Calculated properties

The reaction O-Al(iBu)2* + H2O → O-Al(iBu)(OH)* + isobutane (co-reactant's ligand exchange; following O-H* + Al(iBu)3 → O-Al(iBu)2* + isobutane; the grafted Al is bonded to one O and one OH of the surface) on hydroxylated α-Al2O3 (0001) with a bridging OH density of 15.3 nm⁻² (periodic cell with a 1.37 nm² cross section) was studied in r2SCAN+rVV10 (remark: this method missed its lab check on barriers), where its E_a (from the adsorbed state) equals 0.79 eV, its saddle-point energy relative to the reactant asymptote equals 0.04 eV and its reverse barrier from the adsorbed products equals 2.26 eV.
The etch step (*N)2(*NH)Si(NH2) + HF(g) + H2O(g) → (*N)2(*NH)SiF + H2O(g) + NH3(g) (HF replacing NH2, with H2O as the proton's relay) on β-phase Si3N4(0001) with mixed surface termination, 6.0 NH2 plus 6.0 NH per nm² (lateral cell area of 1.50 nm²) was studied in r2SCAN+rVV10 (remark: this method missed its lab check on barriers; a lower path may exist), where its intrinsic activation energy (relative to the adsorbed reactant) equals 1.19 eV, its saddle-point energy relative to the separated reactants equals -0.32 eV and its reverse barrier from the adsorbed products equals 1.63 eV.
The reaction Br* + H* → HBr(g) (recombinative desorption) at two bonded surface atoms (C-Br and C-H) on otherwise H-terminated diamond (110) surface (1.07 nm² slab cell) was studied in RPBE//r2SCAN+rVV10 (remark: r2SCAN+rVV10 missed its lab check on barriers; a higher saddle may lie on the way; a lower path may exist; the products lie above the transition state; the saddle covers only part of the step; the saddle may be that of another motion; the surface rearranged as it relaxed), where its E_act equals 1.57 eV and its overall reaction barrier, maximum energy rise from any state to a subsequent state, including product desorption equals 1.75 eV.
Within r2SCAN+rVV10, the reaction N-H* + Ti(NMe2)4 → N-Ti(NMe2)3* + HNMe2 (first ligand exchange) on NH2- and H-passivated Si(100)-2×1 with one of each per dimer, lined up on opposite sides of the dimer row (periodic cell with a 1.18 nm² cross section) (remark: this method missed its lab check on barriers) is found to have an E_a (from the adsorbed state) of 0.58 eV, a saddle-point energy relative to the reactant asymptote of -0.14 eV, a reverse barrier from the adsorbed products of 0.52 eV and an effective barrier with desorption included (largest climb from any state to a later one along the reaction path) of 0.58 eV.
Within RPBE//r2SCAN+rVV10, the reaction Ge-H* + SiCl4 → Ge-Cl* + SiHCl3 (ligand's swap with surface hydrogen) on H-passivated Ge(100)-(2×1), each dimer atom bonded to one H (1.28 nm² slab cell) (remark: not checked against measurements) is found to have an activation barrier from the adsorbed state of 1.71 eV, a ΔE_TS with reactants at infinite separation as reference of 2.10 eV, a reverse barrier from the adsorbed products of 1.83 eV and an overall reaction barrier, maximum energy rise from any state to a subsequent state, including product desorption of 2.10 eV.
The reaction Si-O + H2S → Si-SH + H-O of one molecule with one Si-O bond in amorphous SiOCN with 11% H (modelled as Si40O40N18C10H14) (at the bond with the lowest transition state found) was studied in rev-vdW-DF2 on r2SCAN+rVV10 geometries (remark: barely checked against measurements; the glass is a bond-switching model; probably about 0.2 eV too low, to judge by coupled cluster on molecules), where its reaction barrier measured from the molecule's most stable state beside the bond equals 1.49 eV.
Within HSE06-D3(BJ)//r2SCAN+rVV10, the reaction O-Sb(NMe2)2* + H2S → O-Sb(NMe2)(SH)* + HNMe2 (co-reactant's ligand exchange; following O-H* + Sb(NMe2)3 → O-Sb(NMe2)2* + HNMe2; the grafted Sb is bonded to one O of the surface) on silanol-terminated SiO2(101) in the α-cristobalite structure, α_OH = 4.9 OH/nm² (single silanols only) (1.63 nm² slab cell) (remark: r2SCAN+rVV10 missed its lab check on barriers) is found to have an activation barrier from the adsorbed state of 0.40 eV, a ΔE_TS with reactants at infinite separation as reference of -0.09 eV, a reverse barrier from the adsorbed products of 0.76 eV and an overall reaction barrier, maximum energy rise from any state to a subsequent state, including product desorption of 0.40 eV.
Within rev-vdW-DF2 on r2SCAN+rVV10 geometries, the reaction Si-O + NH3 → Si-NH2 + H-O of one molecule with one Si-O bond in CaMgSi2O6 in the amorphous state (one scissile bond of 1.65 Å chosen for a low-energy product, 4 O around the attacked Si, 1 Si and 2 Mg around the leaving O at 113° and 125° to the scissile bond) (remark: barely checked against measurements; a learned potential made the glass; other bonds change too; probably about 0.2 eV too low, to judge by coupled cluster on molecules; the search is unsure in glasses with a metal; includes the molecule's move from another atom, where it may react more easily) is found to have a reaction barrier measured from the molecule's most stable state beside the bond of 2.17 eV.
The etch step PF3(g) → F (on 3 Sr and 1 Ti) + PF2 (on 1 O and 2 Sr), with the surface's Ti-O, Sr-O and Sr-O parted (PF3 breaking its P-F bond) on adsorbate-free, SrO-terminated (001) slab of tetragonal SrTiO3 (lateral cell area of 1.21 nm²) was studied in rev-vdW-DF2//r2SCAN+rVV10 (remark: not checked against measurements; the path starts from an adduct; the saddle covers only a later part of the step; the saddle may be that of another motion), where its E_a from the initial state of the path equals 0.04 eV, its saddle-point energy relative to the separated reactants equals -2.60 eV and its highest overall barrier between any state and a later state on the energy profile equals 0.04 eV.
The reaction H* + Br* → HBr(g) (recombinative desorption) at neighbouring atoms of two dimers in one row (Ge-H and Sn-Br) on otherwise clean Ge(001)-2×1 (2.56 nm² cell) was studied in r2SCAN+rVV10 (remark: this method missed its lab check on barriers; no saddle was found), where its E_act equals 1.87 eV.
Within HSE06-D3(BJ)//r2SCAN+rVV10, the etch step *AsH2 + *AsH → *As + AsH3(g) (AsH3 forming from AsH2 and a neighbouring AsH; once the site has reacted with 3 HF) on clean (110) facet of GaAs (periodic slab with a lateral area of 1.35 nm²) (remark: not checked against measurements; a higher saddle may lie on the way; the initial surface may have a lower form; the reference surface relaxed to a lower form; the saddle covers only a later part of the step) is found to have a forward barrier height ΔE‡ of 1.68 eV.
The reaction Mg-O + NH3 → Mg-NH2 + H-O of one molecule with one Mg-O bond in MgSiO3 in the amorphous state (one representative site: d(Mg–O) = 2.19 Å, attacked Mg neighbors 6 O, leaving O neighbors 1 Si + 3 Mg, ∠Mg–O–X = 90°, 90°, 99° from this bond) was studied in r2SCAN on r2SCAN+rVV10 geometries (remark: barely checked against measurements; a learned potential made the glass; other bonds change too; probably about 0.2 eV too low, to judge by coupled cluster on molecules; the search is unsure in glasses with a metal; includes the molecule's move from another atom, where it may react more easily; leaves out any barrier to the bond's final parting; a higher saddle may lie on the way), where its reaction barrier measured from the molecule's most stable state beside the bond equals 2.91 eV.
Within r2SCAN+rVV10, the reaction OH* + N2H4 → NHNH2* + H2O (surface group's replacement) on hexagonal La2O3(0001) hydroxylated to 10.0 OH/nm² (1.20 nm² slab cell) (remark: not checked against measurements; the barrier may be largely the molecule's release from another site; the saddle may be that of another motion) is found to have an activation barrier from the adsorbed state of 1.14 eV, a ΔE_TS with reactants at infinite separation as reference of 0.27 eV, a reverse barrier from the adsorbed products of 0.09 eV and an overall reaction barrier, maximum energy rise from any state to a subsequent state, including product desorption of 1.64 eV.
Within RPBE//r2SCAN+rVV10, the reaction BH2* → BH* + H* (decomposition of an adsorbed fragment; the group's H moves to a surface Si atom that is three or more bonds from its site, and its B atom bonds to a surface Si atom that is two bonds from its site) at the two atoms of one dimer (Si-BH2 and Si-H) on otherwise bare Si(001)-(2×1) with one C atom immediately beneath the site (2.36 nm² slab cell) (remark: r2SCAN+rVV10 missed its lab check on barriers; may be too high, as neighbouring dimers tilt alike at a saddle; the surface rearranged as it relaxed) is found to have an E_act of 0.87 eV.
The reaction O-H* + SiH2Cl2 → O-SiH2Cl* + HCl (first ligand exchange) on β-Ga2O3(010) slab hydroxylated with 5.8 terminal and 5.8 bridging OH per nm² (periodic cell with a 1.37 nm² cross section) was studied in rev-vdW-DF2//r2SCAN+rVV10 (remark: r2SCAN+rVV10 missed its lab check on barriers; a higher saddle may lie on the way; a lower path may exist; other bonds change too), where its activation barrier from an intermediate equals 1.02 eV, its saddle-point energy relative to the reactant asymptote equals -0.10 eV, its reverse activation barrier from an intermediate equals 1.31 eV and its effective barrier with desorption included (largest climb from any state to a later one along the reaction path) equals 1.29 eV.
Within HSE06-D3(BJ)//r2SCAN+rVV10, the reaction CH3* + H* → CH4(g) (recombinative desorption) at two top atoms that face each other across a trough (In-CH3 and As-H) on otherwise unpassivated InAs(110) surface (1.57 nm² slab cell) (remark: r2SCAN+rVV10 missed its lab check on barriers) is found to have an E_act of 0.98 eV and a reverse barrier from the adsorbed products of 1.99 eV.
Within ωB97M-V//r2SCAN+rVV10, the ligand transfer F* + AlCl(CH3)2 → CH3* + AlFCl(CH3), which hands CH3 to a top Al atom (originally bonded to 5 F) on surface site with coordination number 5 on α-AlF3(01-12) (lateral cell area of 1.92 nm²) (remark: r2SCAN+rVV10 missed its lab check on barriers; a higher saddle may lie on the way; a lower path may exist; the saddle may be that of another motion) is found to have an intrinsic activation energy (relative to the adsorbed reactant) of 0.71 eV, a saddle-point energy relative to the separated reactants of -1.43 eV and a reverse barrier from the adsorbed products of 0.52 eV.
Within RPBE//r2SCAN+rVV10, the reaction Sb (adatom) + As (top layer) → Sb (top layer) + As (adatom) (an adatom's exchange into the top layer) on clean InAs(110) surface (1.57 nm² slab cell) (remark: not checked against measurements) is found to have an E_act of 0.69 eV and a reverse activation energy from an intermediate of 0.60 eV.
The reaction Si-CH3 + HBr → Si-Br + CH4 of one molecule with one Si-CH3 bond in porous OSG (SiCOH) with CH3/Si = 2/3 (Si27C18O45H54 cell) (via the lowest-energy TS located among the bonds studied) was studied in rev-vdW-DF2 on r2SCAN+rVV10 geometries (remark: barely checked against measurements; the glass is a bond-switching model; probably about 0.2 eV too low, to judge by coupled cluster on molecules), where its reaction barrier measured from the molecule's most stable state beside the bond equals 1.69 eV.
The reaction NH2* → NH* + H* (ligand's decomposition on a metal; following NH3 → NH2* + H) on bare Cu(111) (0.88 nm² cell) was studied in r2SCAN+rVV10 (remark: not checked against measurements), where its E_act equals 1.42 eV and its reverse activation energy equals 0.96 eV.
The ligand transfer O* + SiF4 → O-SiF3* + F*, which hands F to a top In atom (originally bonded to 5 O) on clean In2O3(111) surface of the bixbyite phase (lateral cell area of 1.78 nm²) was studied in r2SCAN+rVV10 (remark: not checked against measurements; a higher saddle may lie on the way; the ligand ends on another atom; the saddle covers only a later part of the step), where its intrinsic activation energy (relative to the adsorbed reactant) equals 0.53 eV and its saddle-point energy relative to the separated reactants equals -0.83 eV.
Within RPBE//r2SCAN+rVV10, the ligand transfer F* + SiCl(CH3)3 → Cl* + SiF(CH3)3, which hands Cl to a top Li atom (originally bonded to 5 F) on LiF(100) (lateral cell area of 1.18 nm²) (remark: r2SCAN+rVV10 missed its lab check on barriers) is found to have an intrinsic activation energy (relative to the adsorbed reactant) of 1.60 eV, a saddle-point energy relative to the separated reactants of 1.85 eV and a reverse barrier from the adsorbed products of 0.74 eV.
Within PBE0-D3(BJ) on r2SCAN+rVV10 geometries, the reaction Ta-N + NH3 → Ta-NH2 + H-N of one molecule with one Ta-N bond in amorphous Ta3N5 (at one 1.97 Å bond picked for a low transition state, with the attacked Ta bonded to 5 N, and the leaving N to 3 Ta at angles of 100° and 135° to the bond) (remark: barely checked against measurements; a learned potential made the glass; other bonds change too; probably about 0.2 eV too low, to judge by coupled cluster on molecules; the search is unsure in glasses with a metal; includes the molecule's move from another atom, where it may react more easily; the attacked bond doesn't fully break) is found to have a reaction barrier measured from the molecule's most stable state beside the bond of 0.57 eV.
Within r2SCAN+rVV10, the etch step *HfF4 + *O + HF(g) + HF(g) → *HfF4-F + *O-H + HF(g) (HF splitting its H-F bond over HfF4 and O, with a second HF as the proton's relay) on surface-fluorinated monoclinic HfO2(-111) (F coverage: 18.3 atoms/nm²) (Hf site, CN = 7, starting bonds (Å): O 1.96/1.98/2.22, F 2.01/2.05/2.14/2.34, cell 1.31 nm²) (remark: not checked against measurements; the surface is metastable, as it has a lower form) is found to have an intrinsic activation energy (relative to the adsorbed reactant) of 1.26 eV and a saddle-point energy relative to the separated reactants of -0.11 eV.
The reaction Hf-N + HCl → Hf-Cl + H-N of one molecule with one Hf-N bond in amorphous Hf2Si2O5N2 (at the bond with the lowest transition state found) was studied in PBE0-D3(BJ) on r2SCAN+rVV10 geometries (remark: barely checked against measurements; a learned potential made the glass; probably about 0.2 eV too low, to judge by coupled cluster on molecules; the search is unsure in glasses with a metal; the molecule may have easier ways to react; the attacked bond doesn't fully break), where its reaction barrier measured from the molecule's most stable state beside the bond equals 0.47 eV.
The etch step CH3Cl(g) → CH3 (on 2 Ni) + Cl (on 4 Ni) (CH3Cl breaking its C-Cl bond) on bare Ni(100) (0.96 nm² cell) was studied in rev-vdW-DF2//r2SCAN+rVV10 (remark: not checked against measurements), where its intrinsic activation energy (relative to the adsorbed reactant) equals 0.39 eV, its saddle-point energy relative to the separated reactants equals -0.16 eV, its reverse activation energy equals 2.01 eV and its highest overall barrier between any state and a later state on the energy profile equals 0.39 eV.
The reaction Ti-O + H2S → Ti-SH + H-O of one molecule with one Ti-O bond in TiO2 in the amorphous state (scission of a representative 2.17 Å bond, with 6 O around the attacked titanium and 3 Ti around the leaving oxygen, whose other bonds lie 102° and 112° from it) was studied in rev-vdW-DF2 on r2SCAN+rVV10 geometries (remark: barely checked against measurements; a learned potential made the glass; other bonds change too; probably about 0.2 eV too low, to judge by coupled cluster on molecules; the search is unsure in glasses with a metal; next to no barrier is left with zero-point energy; the attacked bond doesn't fully break), where its reaction barrier measured from the molecule's most stable state beside the bond equals 0.09 eV.
Within r2SCAN+rVV10, the ligand transfer F* + HI → I* + HF, which hands I to a top Ga atom (originally bonded to 5 F) on fivefold site on the (01-12) surface of GaF3 (lateral cell area of 2.01 nm²) (remark: this method missed its lab check on barriers; a barrierless path may exist; a lower path may exist; the saddle may be that of another motion) is found to have an intrinsic activation energy (relative to the adsorbed reactant) of 0.84 eV, a saddle-point energy relative to the separated reactants of -0.15 eV and a reverse barrier from the adsorbed products of 0.07 eV.
The reaction O-H* + Zr(NMe2)4 → O-Zr(NMe2)3* + HNMe2 (first ligand exchange) on hydroxylated wurtzite ZnO(10-10) with 3.0 terminal OH, 3.0 bridging OH and 3.0 H2O per nm² (1.34 nm² slab cell) was studied in r2SCAN+rVV10 (remark: this method missed its lab check on barriers; a barrierless path may exist; a higher saddle may lie on the way; a lower path may exist; the saddle covers only a later part of the step), where its activation barrier relative to the start of the reaction pathway equals 0.19 eV, its ΔE_TS with reactants at infinite separation as reference equals -1.49 eV and its overall reaction barrier, maximum energy rise from any state to a subsequent state, including product desorption equals 0.24 eV.
Within r2SCAN+rVV10, the reaction Si-C + HBr → Si-Br + H-C of one molecule with one Si-C bond in Si42C10O64 model of amorphous silicon oxycarbide containing 9 at.% carbon and no hydrogen (via the lowest-energy TS located among the bonds studied) (remark: barely checked against measurements; the glass is a bond-switching model; probably about 0.2 eV too low, to judge by coupled cluster on molecules; the molecule may have easier ways to react) is found to have a reaction barrier measured from the molecule's most stable state beside the bond of 1.36 eV.
The etch step PF3(g) → F (on 1 In) + PF2 (on 1 P) (PF3 breaking its P-F bond) on clean InP(110) slab (lateral cell area of 1.47 nm²) was studied in HSE06-D3(BJ)//r2SCAN+rVV10 (remark: not checked against measurements; the saddle may be that of another motion), where its intrinsic activation energy (relative to the adsorbed reactant) equals 0.56 eV, its saddle-point energy relative to the separated reactants equals 0.05 eV, its reverse activation energy equals 0.22 eV and its highest overall barrier between any state and a later state on the energy profile equals 0.56 eV.
The etch step (*Ge)(*Si)GeF2 + HF(g) → (*Si)GeF3 + *GeH (HF breaking the Ge-Ge back bond; once the site has reacted with 1 F2) on F/Si0.5Ge0.5(100)-(2×1) at a coverage of one F on each dimer atom (at the Ge initially bonded to F at 1.72 and 1.78 Å, Si at 2.40 Å and Ge at 2.43 Å, breaking its 2.43 Å bond, 1.22 nm² cell) was studied in rev-vdW-DF2//r2SCAN+rVV10 (remark: r2SCAN+rVV10 missed its lab check on barriers; one random arrangement of the alloy), where its energy barrier from the adsorbed reactants to the transition state equals 1.92 eV, its saddle-point energy relative to the separated-reactant asymptote equals 1.44 eV and its reverse activation energy equals 1.30 eV.